Computed values

With LAK on r²SCAN geometries, we obtain for an In atom (bonded to 6 O; 3.92 Å from the defect) at interstitial H (charge -1; as H on metal; nearest metals In at 1.8 Å, In at 2.1 Å, Ga at 2.9 Å, In at 3.6 Å and In at 3.7 Å) in amorphous InGaZnO_x (In/Ga/Zn molar ratio 10/1/1) (remark: such values missed their lab check, which had only other elements; a learned potential made the glass; usually not the lowest form at this charge) a ¹¹⁵In quadrupolar coupling constant C_Q of 174 MHz.
Calculations on an In atom (bonded to 5 O; 3.43 Å from the defect) at interstitial H (charge +1; as a hydroxyl; nearest metals Zn at 2.3 Å, Ga at 2.5 Å, Zn at 2.6 Å, Ga at 2.7 Å and Zn at 3.4 Å) in non-crystalline InGaZnO4 with r2SCAN (remark: such values missed their lab check, which had only other elements; a learned potential made the glass) yield a ¹¹⁵In quadrupolar coupling constant C_Q of 311 MHz and a quadrupolar asymmetry parameter η_Q of 0.15.
Calculations on an In atom (neighbours O at 2.08, 2.10, 2.14, 2.16 and 2.25 Å; nearest metal In at 3.16 Å; 2.79 Å from the defect) at interstitial H (charge +1; as a hydroxyl; nearest metals Zn at 2.4 Å, In at 2.8 Å, Zn at 2.8 Å, Zn at 2.8 Å and In at 2.9 Å) in amorphous In-Zn mixed oxide with a molar In-to-Zn ratio of 1:5 with LAK on r²SCAN geometries (remark: such values missed their lab check, which had only other elements; a learned potential made the glass; includes a lasting rearrangement of the glass) yield a ¹¹⁵In quadrupolar coupling constant C_Q of -223 MHz and a quadrupolar asymmetry parameter η_Q of 0.30.
With LAK on r²SCAN geometries, we obtain for an In atom (bonded to 6 O at 2.09 to 2.31 Å) in amorphous InGaZnO_x (In/Ga/Zn molar ratio 3/1/2) (quenched, defect-free, sample ID 1) (remark: such values missed their lab check, which had only other elements; a learned potential made the glass) a ¹¹⁵In quadrupolar coupling constant C_Q of 207 MHz.
With LAK on r²SCAN geometries, we obtain for an In atom (with a share of the trapped electrons; neighbours O at 2.13, 2.24 and 2.28 Å; nearest metal In at 2.94 Å; 1.91 Å from the defect) at an O vacancy (charge 0; the missing O was bonded to 4 In; nearest metals In at 1.9 Å, In at 2.1 Å, In at 2.2 Å, Ga at 3.3 Å and In at 3.6 Å) in amorphous In-Ga mixed oxide with a molar In-to-Ga ratio of 1:2 (remark: such values missed their lab check, which had only other elements; a learned potential made the glass) a ¹¹⁵In quadrupolar coupling constant C_Q of -250 MHz and a quadrupolar asymmetry parameter η_Q of 0.71.
With LAK on r²SCAN geometries, we obtain for an In atom (bonded to 6 O at 2.06 to 2.45 Å) in non-crystalline In2O3 (quenched, defect-free, sample ID 2) (remark: such values missed their lab check, which had only other elements; a learned potential made the glass) a ¹¹⁵In quadrupolar coupling constant C_Q of -270 MHz.
With r²SCAN with semicore states, we obtain for an In atom (bonded to 6 O at 2.14 to 2.30 Å) in amorphous In-Ga-Zn oxide (In:Ga:Zn = 3:1:1) (defect-free, quenched sample 2) (remark: such values missed their lab check, which had only other elements; a learned potential made the glass) a ¹¹⁵In quadrupolar coupling constant C_Q of 169 MHz.
With LAK on r²SCAN geometries, we obtain for an In atom (bonded to 5 O; 3.72 Å from the defect) at an O vacancy holding two H (charge +2; as one H on metal and a hydroxyl; the missing O was bonded to 3 In; nearest metals In at 1.8 Å, In at 2.2 Å, In at 2.3 Å, In at 3.7 Å and In at 3.7 Å) in amorphous In-Ga mixed oxide with a molar In-to-Ga ratio of 3:1 (remark: such values missed their lab check, which had only other elements; a learned potential made the glass) a ¹¹⁵In quadrupolar coupling constant C_Q of 127 MHz.
With LAK on r²SCAN geometries, we obtain for an In atom (bonded to 6 O; 2.69 Å from the defect) at interstitial H (charge +1; as a hydroxyl; nearest metals In at 2.5 Å, In at 2.7 Å, In at 2.7 Å, Zn at 2.8 Å and Zn at 2.9 Å) in amorphous In-Zn oxide (In:Zn = 1:1) (remark: such values missed their lab check, which had only other elements; a learned potential made the glass; includes a lasting rearrangement of the glass; the sign means little, as η is near 1) a ¹¹⁵In quadrupolar coupling constant C_Q of 152 MHz.
With LAK on r²SCAN geometries, we obtain for an In atom (bonded to 6 O at 2.07 to 2.42 Å) in amorphous In-Zn mixed oxide with a molar In-to-Zn ratio of 5:1 (quenched, defect-free, sample ID 1) (remark: such values missed their lab check, which had only other elements; a learned potential made the glass) a ¹¹⁵In quadrupolar coupling constant C_Q of 192 MHz.
With r2SCAN, we obtain for an In atom (bonded to 5 O and 1 H; to 6 O without the defect; 2.08 Å from the defect) at an O vacancy holding one H (charge -1; as H on metal; the missing O was bonded to 3 In; nearest metals In at 1.9 Å, In at 2.2 Å, In at 2.4 Å, In at 2.5 Å and Ga at 3.6 Å) in amorphous In-Ga-Zn oxide (In:Ga:Zn = 5:1:6) (remark: such values missed their lab check, which had only other elements; a learned potential made the glass; it may ionize in a larger cell; metals trap two of the electrons, and in HSE06 such forms are almost never as stable as charge +1; includes a lasting rearrangement of the glass) a ¹¹⁵In quadrupolar coupling constant C_Q of 243 MHz and a quadrupolar asymmetry parameter η_Q of 0.89.
With r2SCAN, we obtain for an In atom (bonded to 6 O; 3.20 Å from the defect) at an O vacancy (charge +2; the missing O was bonded to 1 In and 2 Ga; nearest metals Ga at 1.8 Å, In at 2.3 Å, Ga at 2.7 Å, Ga at 2.8 Å and In at 3.2 Å) in amorphous In-Ga oxide (In:Ga = 1:1) (remark: such values missed their lab check, which had only other elements; a learned potential made the glass; includes a lasting rearrangement of the glass) a ¹¹⁵In quadrupolar coupling constant C_Q of 157 MHz and a quadrupolar asymmetry parameter η_Q of 0.75.